Computed values

Formula; Theory; Remark; Electron Schottky barrier [eV]; Hole Schottky barrier [eV]
Mo5Si3/O-terminated diamond (100) interface; r²SCAN with HSE06 band edges; this method failed its lab check; 3.04; 2.25